HSE predicts that CaIn2ZrO6 (R3) has an electronic permittivity of 3.91, a refractive index of 1.98, a birefringence of 0.056, a reflectance below the gap of 0.108 and an electronic polarisability of 15.5 Å³ per formula unit.
r²SCAN gives ZrMoO5 (zirconium molybdenum oxide) (C2/c, monoclinic) an electronic permittivity of 3.78, a refractive index of 1.94, a birefringence of 0.209, a reflectance below the gap of 0.103, an electronic polarisability of 13.2 Å³ per formula unit and a highest polar longitudinal frequency of 974 cm-1.
r2SCAN+U and HSE06 gives CoNd2O14S2Te2 (P-1, triclinic) an electronic permittivity of 3.14, an ionic permittivity of 4.94, a refractive index of 1.77, a birefringence of 0.106, a reflectance below the gap of 0.078 and an electronic polarisability of 30.3 Å³ per formula unit.
r²SCAN predicts that CaAg2TiF8 (P2/m) (remark: has imaginary modes) has an electronic permittivity of 2.75, a refractive index of 1.66, a birefringence of 0.121, a reflectance below the gap of 0.061, an electronic polarisability of 15.9 Å³ per formula unit and a highest polar longitudinal frequency of 668 cm-1.
r²SCAN predicts that AgTaWO6 (silver tantalum tungsten oxide) (R3, rhombohedral) has an electronic permittivity of 5.71, an ionic permittivity of 53.5, a refractive index of 2.39, a birefringence of 0.095, a reflectance below the gap of 0.168 and an electronic polarisability of 16.9 Å³ per formula unit.
HSE gives BaCuRuO5 (barium copper ruthenium oxide) (P-1, triclinic) an electronic permittivity of 8.81, a refractive index of 2.97, a birefringence of 0.546, a reflectance below the gap of 0.246 and an electronic polarisability of 17.9 Å³ per formula unit.
HSE gives V4O3F9 (P1) an electronic permittivity of 3.17, a refractive index of 1.78, a birefringence of 0.319, a reflectance below the gap of 0.079 and an electronic polarisability of 20.2 Å³ per formula unit.
r²SCAN gives B3La2Na3O9 (Amm2, orthorhombic) an electronic permittivity of 3.01, an ionic permittivity of 9.12, a refractive index of 1.74, a birefringence of 0.026, a reflectance below the gap of 0.072 and an electronic polarisability of 20.4 Å³ per formula unit.
HSE gives Bi2TeS2 (R-3m) an electronic permittivity of 14.8, a refractive index of 3.84, a birefringence of 1.162, a reflectance below the gap of 0.345 and an electronic polarisability of 28.4 Å³ per formula unit.
r2SCAN and r2SCAN+rVV10 gives In2S3Si (P-1, triclinic) an electronic permittivity of 8.49, an ionic permittivity of 18.3, a refractive index of 2.91, a birefringence of 0.526, a reflectance below the gap of 0.239 and an electronic polarisability of 25.6 Å³ per formula unit.
HSE predicts that Cu2CdSiSe4 (I-42m) has an electronic permittivity of 7.21, a refractive index of 2.69, a birefringence of 0.010, a reflectance below the gap of 0.209 and an electronic polarisability of 28.8 Å³ per formula unit.
r2SCAN and r2SCAN+rVV10 gives Sr3InP3 (strontium indium phosphide) (Pnma, orthorhombic) an electronic permittivity of 7.86, an ionic permittivity of 8.07, a refractive index of 2.80, a birefringence of 0.138, a reflectance below the gap of 0.225 and an electronic polarisability of 31.8 Å³ per formula unit.
r²SCAN predicts that LuRhO3 (Pnma) has an electronic permittivity of 8.19, an ionic permittivity of 9.63, a refractive index of 2.86, a birefringence of 0.191, a reflectance below the gap of 0.232 and an electronic polarisability of 9.32 Å³ per formula unit.
r²SCAN predicts that Ba2ZnO3 (barium zinc oxide) (C2/c, monoclinic) has an electronic permittivity of 3.89, an ionic permittivity of 11.6, a refractive index of 1.97, a birefringence of 0.023, a reflectance below the gap of 0.107 and an electronic polarisability of 12.9 Å³ per formula unit.
r2SCAN+U and HSE06 predicts that In2CrF6 (indium chromium fluoride) (P-1, triclinic) has an electronic permittivity of 2.80, an ionic permittivity of 5.75, a refractive index of 1.67, a birefringence of 0.186, a reflectance below the gap of 0.064 and an electronic polarisability of 12.3 Å³ per formula unit.
r²SCAN gives BaO2Se2SrZn2 (P3m1, trigonal) an electronic permittivity of 4.88, an ionic permittivity of 6.06, a refractive index of 2.21, a birefringence of 0.242, a reflectance below the gap of 0.142 and an electronic polarisability of 23.5 Å³ per formula unit.